First-principles data

According to MS2, a sheet of PtS2 has an E_vac − E_VBM of 6.60 eV.
According to PBE+D3(BJ), a sheet of WS2 (bilayer, 0° twist, S atop W) (remark: doubtful) has an E_vac − E_VBM of 5.26 eV.
According to DFT-HSE06, a sheet of Cd2AsBr (remark: doubtful) has an E_vac − E_VBM of 4.85 eV.
At the PBE+D3 level, a sheet of SnSe2 (bilayer, 0° twist, Se atop Sn) shows an E_vac − E_VBM of 5.76 eV.
At the optB86b-vdW level, a sheet of SnSSe (bilayer, parallel stacking, S over S) (remark: doubtful) shows an E_vac − E_VBM of 5.99 eV.
According to DFT-PBE, a sheet of GeC (2L, θ = 180°, C atop Ge) has an E_vac − E_VBM of 4.88 eV.
According to PBEsol+D3, a sheet of Ga2SeS (bilayer, 0° twist, S atop Ga) (remark: doubtful) has an E_vac − E_VBM of 5.36 eV.
According to DFT-r2SCAN, a sheet of Sb2Te3 has an E_vac − E_VBM of 5.02 eV.
At the PBE+D3(BJ) level, a sheet of WSSe (2L, θ = 180°, S atop Se) (remark: doubtful) shows an E_vac − E_VBM of 4.37 eV.
According to HSEsol, a sheet of SnS2 (bilayer, parallel stacking, S over S) has an E_vac − E_VBM of 7.37 eV.
According to r2SCAN+rVV10, a sheet of SnBiSbTe4 (two layers, parallel, Te over a deeper Te) (remark: doubtful) has an E_vac − E_VBM of 5.09 eV.
At the DFT-HSE06 level, a sheet of InGaS2 (bilayer, 0° twist, S atop Ga) (remark: doubtful) shows an E_vac − E_VBM of 6.25 eV.
According to SCAN, a sheet of GaS has an E_vac − E_VBM of 6.49 eV.
According to optB88-vdW, a sheet of InGaSeTe (2L, θ = 180°, Te atop Se) (remark: doubtful) has an E_vac − E_VBM of 5.97 eV.
At the SCAN level, a sheet of PtSe2 shows an E_vac − E_VBM of 5.90 eV.
According to DFT-HSE06, a sheet of GaSe (2L, θ = 180°, Se atop Ga) has an E_vac − E_VBM of 5.94 eV.
According to DFT (LDA), a sheet of InS has an E_vac − E_VBM of 6.61 eV.
At the DFT (LDA) level, a sheet of Ga2TeSe (bilayer, 0° twist, Te at the hollow site) (remark: doubtful) shows an E_vac − E_VBM of 5.48 eV.
At the HSE06+D3(BJ)-ATM level, a sheet of HfSe2 (two layers, turned 180°, Se over a deeper Se) (remark: doubtful) shows an E_vac − E_VBM of 5.94 eV.
At the PBEsol+D3 level, a sheet of BiSbSeTe2 (two layers, parallel, Te over Sb) (remark: doubtful) shows an E_vac − E_VBM of 5.03 eV.
According to DFT (LDA), a sheet of BiSbTe3 (two layers, parallel, Te over a deeper Te) (remark: doubtful) has an E_vac − E_VBM of 5.12 eV.
According to PBE+D3(BJ), a sheet of CdI2 (180°-twisted bilayer with I directly above non-interfacial I) has an E_vac − E_VBM of 6.25 eV.
At the DFT (LDA) level, a sheet of InTe (double layer, 180° relative rotation, Te facing a hollow of the other layer) shows an E_vac − E_VBM of 5.10 eV.
At the rev-vdW-DF2 level, a sheet of BiSbSe3 (bilayer, 0° twist, Se atop Sb) (remark: doubtful) shows an E_vac − E_VBM of 5.62 eV.